DFT results

With r2SCAN+rVV10, we obtain for a lone indium adatom on monolayer MoTe2 a distance to the nearest Te atom (at its lowest site) of 3.12 Å, a height above the clean surface's outermost atom (at its lowest site) of 2.33 Å, a Bader charge (at its lowest site) of 0.54 e and a magnitude of its Hirshfeld spin moment (at its lowest site) of 0.03 μB.